DFT results

MgBa2SeO6(111) slab (Fm-3m, No. 225), top layer half a plane of Mg, then Ba, from the bulk band edges; r²SCAN; EA 2.4 eV